Within r2SCAN meta-GGA, tetragonal InNi12Sb3 (P4/mmm) is found to have a 5s-projected electron count per Sb site in the occupied bands of 1.6, an occupied Sb 5s band center relative to the Fermi level of -11.09 eV, a 5p-projected electron count per Sb site in the occupied bands of 3.5 and an occupied Sb 5p band center relative to the Fermi level of -5.53 eV. Within r2SCAN+U, monoclinic FeAgLaCaO6 (Pc) is found to have a 3d-projected electron count per Fe site in the occupied bands of 5.7, a normalized first moment of the occupied Fe 3d projected density of states about the VBM of -5.20 eV, a 2p-projected electron count per O site in the occupied bands of 5.0 and a normalized first moment of the occupied O 2p projected density of states about the VBM of -2.09 eV. Within r2SCAN meta-GGA, triclinic Nb2Ti2EuNa3O12 (P1) is found to have a 5d-projected electron count per Eu site in the occupied bands of 1.1, a normalized first moment of the occupied Eu 5d projected density of states about the VBM of -2.89 eV, a 4f-projected electron count per Eu site in the occupied bands of 6.2, a normalized first moment of the occupied Eu 4f projected density of states about the VBM of -0.82 eV, a 3d-projected electron count per Ti site in the occupied bands of 1.9 and a normalized first moment of the occupied Ti 3d projected density of states about the VBM of -3.12 eV. Within r2SCAN meta-GGA, La3Al2Si4 (C2/m) is found to have a 5d-projected electron count per La site in the occupied bands of 2.3, an occupied La 5d band center relative to the Fermi level of -2.56 eV, a 4f-projected electron count per La site in the occupied bands of 0.2, an occupied La 4f band center relative to the Fermi level of -1.89 eV, a 3p-projected electron count per Al site in the occupied bands of 1.9 and an occupied Al 3p band center relative to the Fermi level of -4.11 eV. Within r2SCAN meta-GGA, cubic Rh3CaC (Pm-3m) is found to have a 4d-projected electron count per Rh site in the occupied bands of 8.2, an occupied Rh 4d band center relative to the Fermi level of -2.44 eV, a 2p-projected electron count per C site in the occupied bands of 3.2 and an occupied C 2p band center relative to the Fermi level of -5.46 eV. monoclinic Bi2AgO3F (P21/m) was studied in r2SCAN+rVV10, where its 4d-projected electron count per Ag site in the occupied bands equals 9.8, its normalized first moment of the occupied Ag 4d projected density of states about the VBM equals -2.62 eV, its 6s-projected electron count per Bi site in the occupied bands equals 1.7, its normalized first moment of the occupied Bi 6s projected density of states about the VBM equals -8.73 eV, its 6p-projected electron count per Bi site in the occupied bands equals 1.3 and its normalized first moment of the occupied Bi 6p projected density of states about the VBM equals -4.22 eV. Within r2SCAN+rVV10, monoclinic NH2TeF5 (P21) is found to have a 2p-projected electron count per N site in the occupied bands of 4.3, a normalized first moment of the occupied N 2p projected density of states about the VBM of -3.11 eV, a 1s-projected electron count per H site in the occupied bands of 0.4, a normalized first moment of the occupied H 1s projected density of states about the VBM of -5.69 eV, a 5s-projected electron count per Te site in the occupied bands of 0.8 and a normalized first moment of the occupied Te 5s projected density of states about the VBM of -10.61 eV. cubic Sn4Pd4Ca3 (I-43m) was studied in r2SCAN meta-GGA, where its 4d-projected electron count per Pd site in the occupied bands equals 9.4, its occupied Pd 4d band center relative to the Fermi level equals -3.44 eV, its 5s-projected electron count per Sn site in the occupied bands equals 1.6, its occupied Sn 5s band center relative to the Fermi level equals -7.66 eV, its 5p-projected electron count per Sn site in the occupied bands equals 3.2 and its occupied Sn 5p band center relative to the Fermi level equals -2.63 eV. Within r2SCAN meta-GGA, cubic ZnAgScLa (F-43m) is found to have a 5d-projected electron count per La site in the occupied bands of 2.9, an occupied La 5d band center relative to the Fermi level of -1.84 eV, a 4f-projected electron count per La site in the occupied bands of 0.2, an occupied La 4f band center relative to the Fermi level of -1.39 eV, a 3d-projected electron count per Sc site in the occupied bands of 1.7 and an occupied Sc 3d band center relative to the Fermi level of -1.34 eV. Within r2SCAN meta-GGA, Ni2Sn3 (P63/mmc) is found to have a 3d-projected electron count per Ni site in the occupied bands of 8.9, an occupied Ni 3d band center relative to the Fermi level of -2.09 eV, a 5s-projected electron count per Sn site in the occupied bands of 1.5, an occupied Sn 5s band center relative to the Fermi level of -7.62 eV, a 5p-projected electron count per Sn site in the occupied bands of 2.7 and an occupied Sn 5p band center relative to the Fermi level of -3.75 eV. trigonal Sn2Rb2Ge2O7 (P-3m1) was studied in r2SCAN meta-GGA, where its 4s-projected electron count per Ge site in the occupied bands equals 0.5, its normalized first moment of the occupied Ge 4s projected density of states about the VBM equals -7.99 eV, its 4p-projected electron count per Ge site in the occupied bands equals 1.0, its normalized first moment of the occupied Ge 4p projected density of states about the VBM equals -4.81 eV, its 2p-projected electron count per O site in the occupied bands equals 5.1 and its normalized first moment of the occupied O 2p projected density of states about the VBM equals -3.11 eV. C4H10N2O2 (Pnma) was studied in r2SCAN+rVV10, where its 2p-projected electron count per N site in the occupied bands equals 4.1 and its normalized first moment of the occupied N 2p projected density of states about the VBM equals -4.95 eV. SrMoO3(SeO3) (P-1) was studied in r2SCAN meta-GGA, where its 4d-projected electron count per Mo site in the occupied bands equals 3.4, its normalized first moment of the occupied Mo 4d projected density of states about the VBM equals -4.33 eV, its 4p-projected electron count per Se site in the occupied bands equals 2.1, its normalized first moment of the occupied Se 4p projected density of states about the VBM equals -4.48 eV, its 2p-projected electron count per O site in the occupied bands equals 4.9 and its normalized first moment of the occupied O 2p projected density of states about the VBM equals -2.53 eV. Within r2SCAN meta-GGA, rhombohedral Mo8Zr3Hf (R3m) is found to have a 5d-projected electron count per Hf site in the occupied bands of 2.8, an occupied Hf 5d band center relative to the Fermi level of -1.73 eV, a 4d-projected electron count per Zr site in the occupied bands of 2.9, an occupied Zr 4d band center relative to the Fermi level of -1.69 eV, a 4d-projected electron count per Mo site in the occupied bands of 5.2 and an occupied Mo 4d band center relative to the Fermi level of -2.28 eV. Within r2SCAN meta-GGA, Ti2AuN (Cmcm) is found to have a 3d-projected electron count per Ti site in the occupied bands of 2.7, an occupied Ti 3d band center relative to the Fermi level of -2.63 eV, a 5d-projected electron count per Au site in the occupied bands of 9.6, an occupied Au 5d band center relative to the Fermi level of -5.05 eV, a 2p-projected electron count per N site in the occupied bands of 4.1 and an occupied N 2p band center relative to the Fermi level of -5.56 eV. BaNi2In8O15 (Cmc21) was studied in r2SCAN+U, where its 5p-projected electron count per In site in the occupied bands equals 0.7, its normalized first moment of the occupied In 5p projected density of states about the VBM equals -3.14 eV, its 2p-projected electron count per O site in the occupied bands equals 5.0 and its normalized first moment of the occupied O 2p projected density of states about the VBM equals -2.17 eV.